Computed values

Formula, Symmetry, Case, Functional, ΔEf [eV]
Sr2P2Se6, P21/c, "neutral Sr vacancy, Sr-rich", r2SCAN+rVV10, 7.59